Relaxed structures from a DFT study of these cases:
- solid Ti(C13H19)2 (C13H19 has SMILES C=C(C)[CH-]C1=CCC2CC1C2(C)C); molecular crystal
- gaseous Ti(C13H19)2 (C13H19 has SMILES C=C(C)[CH-]C1=CCC2CC1C2(C)C)

They can include metastable forms, forms that only their symmetry keeps from distorting, and reference structures, such as a clean host or a free molecule. Many lattices were held, and may come from another functional.

The crystal (Ti(C13H19)2), relaxed in rev-vdW-DF2 with the lattice free:
{"group": "P2_12_12_1", "cell": {"a": 12.084, "b": 14.943, "c": 23.978}, "sites": [["C", "4a", 0.0165, 0.038, 0.0752], ["C", "4a", 0.0185, 0.7338, 0.2146], ["C", "4a", 0.0186, 0.0828, 0.8782], ["C", "4a", 0.0197, 0.31, 0.0609], ["C", "4a", 0.023, 0.8977, 0.4619], ["C", "4a", 0.0279, 0.3699, 0.8838], ["C", "4a", 0.0413, 0.4772, 0.0451], ["C", "4a", 0.0486, 0.9321, 0.8297], ["C", "4a", 0.0655, 0.6781, 0.8984], ["C", "4a", 0.0722, 0.5762, 0.8996], ["C", "4a", 0.076, 0.0227, 0.842], ["C", "4a", 0.0814, 0.5706, 0.5911], ["C", "4a", 0.0996, 0.6479, 0.2932], ["C", "4a", 0.1106, 0.6233, 0.7389], ["C", "4a", 0.1109, 0.9501, 0.0011], ["C", "4a", 0.1191, 0.6801, 0.2337], ["C", "4a", 0.1235, 0.9562, 0.2876], ["C", "4a", 0.1237, 0.8802, 0.7904], ["C", "4a", 0.1244, 0.8948, 0.4922], ["C", "4a", 0.1276, 0.0001, 0.0558], ["C", "4a", 0.1286, 0.267, 0.4417], ["C", "4a", 0.13, 0.3665, 0.9142], ["C", "4a", 0.1334, 0.6516, 0.5643], ["C", "4a", 0.1393, 0.4871, 0.588], ["C", "4a", 0.1424, 0.0482, 0.5394], ["C", "4a", 0.1547, 0.0278, 0.7449], ["C", "4a", 0.1552, 0.6098, 0.1881], ["C", "4a", 0.1594, 0.7211, 0.9323], ["C", "4a", 0.1655, 0.5366, 0.926], ["C", "4a", 0.1664, 0.6714, 0.9889], ["C", "4a", 0.1677, 0.0614, 0.8061], ["C", "4a", 0.1711, 0.2775, 0.9359], ["C", "4a", 0.1712, 0.3165, 0.7491], ["C", "4a", 0.1727, 0.4177, 0.7416], ["C", "4a", 0.1784, 0.9595, 0.5265], ["C", "4a", 0.191, 0.4435, 0.9306], ["C", "4a", 0.1922, 0.9525, 0.1042], ["C", "4a", 0.2, 0.3431, 0.3566], ["C", "4a", 0.2008, 0.0434, 0.3666], ["C", "4a", 0.2113, 0.1025, 0.5807], ["C", "4a", 0.2124, 0.9409, 0.7649], ["C", "4a", 0.2149, 0.4503, 0.2035], ["C", "4a", 0.2161, 0.6261, 0.7119], ["C", "4a", 0.2219, 0.6867, 0.1599], ["C", "4a", 0.2222, 0.0726, 0.0594], ["C", "4a", 0.2251, 0.3209, 0.4173], ["C", "4a", 0.2278, 0.0013, 0.3104], ["C", "4a", 0.2311, 0.7279, 0.2191], ["C", "4a", 0.234, 0.5431, 0.2144], ["C", "4a", 0.236, 0.046, 0.1216], ["C", "4a", 0.2389, 0.6012, 0.9577], ["C", "4a", 0.2455, 0.2864, 0.187], ["H", "4a", 0.0008, 0.5408, 0.0554], ["H", "4a", 0.0033, 0.7912, 0.2425], ["H", "4a", 0.0053, 0.8021, 0.3949], ["H", "4a", 0.008, 0.8906, 0.8614], ["H", "4a", 0.0123, 0.7518, 0.4622], ["H", "4a", 0.0146, 0.2022, 0.5849], ["H", "4a", 0.0162, 0.8066, 0.6214], ["H", "4a", 0.0184, 0.4145, 0.8478], ["H", "4a", 0.0199, 0.5799, 0.458], ["H", "4a", 0.0227, 0.0793, 0.1129], ["H", "4a", 0.0232, 0.6073, 0.2951], ["H", "4a", 0.0268, 0.7602, 0.1719], ["H", "4a", 0.0327, 0.5431, 0.864], ["H", "4a", 0.0427, 0.4835, 0.4161], ["H", "4a", 0.0468, 0.1521, 0.8749], ["H", "4a", 0.0487, 0.8966, 0.0063], ["H", "4a", 0.0504, 0.3044, 0.4367], ["H", "4a", 0.0559, 0.0055, 0.2835], ["H", "4a", 0.0563, 0.1912, 0.2846], ["H", "4a", 0.0602, 0.6841, 0.7368], ["H", "4a", 0.0691, 0.7013, 0.8546], ["H", "4a", 0.0696, 0.0213, 0.7291], ["H", "4a", 0.0756, 0.8485, 0.7564], ["H", "4a", 0.0802, 0.9961, 0.9687], ["H", "4a", 0.0879, 0.7058, 0.3214], ["H", "4a", 0.0883, 0.6474, 0.0071], ["H", "4a", 0.0899, 0.5763, 0.1636], ["H", "4a", 0.093, 0.2871, 0.7333], ["H", "4a", 0.0948, 0.4245, 0.5805], ["H", "4a", 0.0949, 0.9034, 0.3165], ["H", "4a", 0.099, 0.5854, 0.7775], ["H", "4a", 0.1003, 0.0883, 0.5074], ["H", "4a", 0.1025, 0.2333, 0.9483], ["H", "4a", 0.1042, 0.6583, 0.5208], ["H", "4a", 0.1107, 0.3072, 0.0598], ["H", "4a", 0.1142, 0.7146, 0.5859], ["H", "4a", 0.1193, 0.2028, 0.4194], ["H", "4a", 0.1195, 0.3776, 0.3529], ["H", "4a", 0.1221, 0.4694, 0.065], ["H", "4a", 0.1298, 0.0894, 0.3621], ["H", "4a", 0.1311, 0.4548, 0.775], ["H", "4a", 0.1356, 0.9254, 0.2463], ["H", "4a", 0.1385, 0.252, 0.4864], ["H", "4a", 0.143, 0.438, 0.1766], ["H", "4a", 0.1431, 0.9134, 0.1345], ["H", "4a", 0.1529, 0.7947, 0.9321], ["H", "4a", 0.1598, 0.8276, 0.4963], ["H", "4a", 0.1598, 0.1271, 0.6156], ["H", "4a", 0.1635, 0.8243, 0.8132], ["H", "4a", 0.1675, 0.6068, 0.3099], ["H", "4a", 0.1711, 0.7266, 0.1312], ["H", "4a", 0.1738, 0.3004, 0.7942], ["H", "4a", 0.1773, 0.9913, 0.397], ["H", "4a", 0.1787, 0.0821, 0.1491], ["H", "4a", 0.1792, 0.1337, 0.8135], ["H", "4a", 0.1797, 0.9499, 0.6387], ["H", "4a", 0.1839, 0.7559, 0.6747], ["H", "4a", 0.1876, 0.9196, 0.9855], ["H", "4a", 0.1913, 0.2957, 0.1506], ["H", "4a", 0.195, 0.2813, 0.3316], ["H", "4a", 0.1958, 0.4339, 0.4811], ["H", "4a", 0.1983, 0.2485, 0.2187], ["H", "4a", 0.2004, 0.3321, 0.639], ["H", "4a", 0.2007, 0.1425, 0.0492], ["H", "4a", 0.2041, 0.0665, 0.715], ["H", "4a", 0.213, 0.708, 0.021], ["H", "4a", 0.2185, 0.2418, 0.9032], ["H", "4a", 0.2212, 0.4885, 0.5687], ["H", "4a", 0.224, 0.6443, 0.5625], ["H", "4a", 0.226, 0.286, 0.9721], ["H", "4a", 0.2294, 0.9189, 0.8843], ["H", "4a", 0.2338, 0.8012, 0.2232], ["H", "4a", 0.2345, 0.096, 0.2354], ["H", "4a", 0.2372, 0.6136, 0.8375], ["H", "4a", 0.2387, 0.5702, 0.4581], ["H", "4a", 0.2442, 0.163, 0.5599], ["Ti", "4a", 0.0083, 0.4635, 0.9547], ["Ti", "4a", 0.1085, 0.5144, 0.6772]]}

A free molecule (26 C, 38 H and 1 Ti atoms), relaxed in rev-vdW-DF2:
65
pbc="F F F"
H -3.968 1.39 -4.067
H -3.103 2.667 -4.95
H -4.105 3.083 -3.54
H -1.155 3.87 -3.945
H -0.613 3.526 -2.281
H -2.184 4.306 -2.563
H 3.49 -4.437 0.103
H 1.826 -3.821 0.286
H 2.708 -4.434 1.7
H 4.621 -3.208 2.691
H 5.235 -1.698 1.981
H 5.437 -3.234 1.11
H -1.205 1.637 3.938
H -2.748 1.847 3.066
H -1.703 3.251 3.401
H -2.592 -2.208 3.667
H -3.087 -0.595 3.123
H -1.628 -0.785 4.135
H -1.881 -0.744 -1.938
H -3.208 -0.236 -3.028
H 2.671 0.552 0.637
H 4.181 0 1.427
H 0.673 1.709 -3.175
H 0.533 -0.02 -2.852
H 2.238 -2.416 -1.616
H 2.244 -0.654 -1.718
H -1.243 0.653 -4.456
H 4.392 -1.418 -0.726
H -3.514 1.601 -1.245
H 2.53 -1.362 2.865
H 0.904 1.675 2.837
H 1.106 2.26 1.119
H -1.788 -2.095 0.003
H -3.118 -1.137 0.807
H 0.784 1.71 -0.759
H 0.075 -1.919 -0.654
H -2.828 2.032 0.792
H 0.372 -1.436 3.249
C -3.41 2.329 -3.946
C -1.487 3.542 -2.946
C 2.815 -3.864 0.761
C 4.747 -2.654 1.746
C -1.702 2.182 3.122
C -2.211 -1.232 3.316
C -2.307 0.099 -2.499
C 3.253 -0.329 0.943
C 0.028 0.95 -2.694
C 2.218 -1.496 -1.002
C -1.337 0.918 -3.389
C 3.47 -1.436 -0.12
C -2.53 1.42 -1.706
C 2.494 -1.411 1.765
C -2.185 2.191 -3.039
C 3.398 -2.485 1.044
C 0.449 1.776 1.847
C -2.054 -1.386 0.793
C -0.11 1.265 -1.21
C 0.946 -1.468 -0.165
C -1.748 1.965 0.626
C 0.019 -1.545 2.218
C -0.965 1.999 1.816
C -1.392 -1.426 2.062
C -1.399 1.616 -0.715
C 1.072 -1.537 1.252
Ti -0.423 0.103 0.696
